Crystal & Space group & System & Method & Remark & Result \\
\hline
AgCuIn$_4$ & I422 & - & MACE-MPA-0 (machine-learned potential) & - & volume 21.8 Å³ per atom \\
GaInAsSb & R3m & - & DFT-PBE & - & lowest optical phonon at the zone centre (negative if imaginary) 43.28 cm⁻¹ \\
CdCuPF & P-6m2 & - & DFT (LDA) & - & theoretical band gap 0.00 eV \\
Zr$_2$SiGe & Pmmm & fixed Ti$_2$SiGe cell & DFT-r2SCAN & - & density of states within about 0.2 eV of the Fermi level 0.354 states/eV per atom; mean Fermi velocity 6.310 10⁵ m/s \\
Zn3S2Se & Cm & -1.6% uniaxial strain along [100] & DFT-r2SCAN & - & electron effective mass 0.18 electron masses \\
AuGaSe$_2$ & P3m1 & at 2 gigapascals & DFT-PBE & - & theoretical band gap 0.00 eV \\
TbCdAs & P-6m2 & - & MACE-MPA-0 (machine-learned potential) & - & volume 23.2 Å³ per atom \\
Y3Co6Ga2 & Im-3m & - & DFT-PBE & - & lattice constant a 8.884 Å \\
BaSnZr$_2$O$_6$ & I-42m & - & DFT-r2SCAN & doubtful & electron effective mass 0.54 electron masses \\
Li4CaCdGe2 & R-3m & - & DFT-PBE & - & lattice constant a 4.632 Å; lattice constant c 23.34 Å; density 3.740 g/cm³; mean distance to the nearest neighbour 2.739 Å; shortest distance from Li to its first shell of neighbours 2.628 Å; longest distance from Li to its first shell of neighbours 3.228 Å \\
CoRhAsBi & P3m1 & - & AM05 & - & theoretical band gap 0.00 eV \\
As$_2$Se$_3$ & - & 2D slab, fixed Sb$_2$Se$_3$ cell & HSE06@PBE & - & theoretical smallest direct gap 0.930 eV \\
Cu$_2$NiO$_3$ & P4$_2$/mmc & +2.4% strain along [110], no Poisson relaxation & DFT-PBE & - & density of states within about 0.4 eV of the Fermi level 0.643 states/eV per atom; energy relative to the unstrained cell 2.212 meV/atom; uniaxial stress, positive in tension 3.822 GPa \\
Ge$_2$C$_3$ & R-3m & - & DFT-PBE & doubtful: the gap is so narrow that the bands may be inverted & electron effective mass 0.16 electron masses \\
InTaO$_4$ & Cmmm & biaxial ε$_∥$ = +2%, (100) plane & DFT-PBE & - & longest distance from In to its first shell of neighbours 2.346 Å; strain normal to the (100) plane -0.741 % \\
Co$_6$ZrSiGe$_5$ & P-6m2 & - & rev-vdW-DF2 & - & density of states within about 0.4 eV of the Fermi level 0.699 states/eV per atom \\